Computed values

Se [C2/c]
functional: PBEsol+D3
hole effective mass (harmonic mean over directions): 0.496 m0
experimental value: Se (trigonal, P3121): hole mass 1.4 m_e (density-of-states)

TiFeIr6 [#187]
functional: r2SCAN meta-GGA
remark: not the ground state
volume per atom: 14.0 Å³ per atom

ordered W1.5Mo0.5CuGa5 [#123]
functional: PET-OMat-S (machine-learned potential)
compression modulus: 142 GPa

Ge5Si4C [Imm2], -0.5% biaxial strain in the (001) plane
functional: r2SCAN meta-GGA
volume per atom: 18.9 Å³ per atom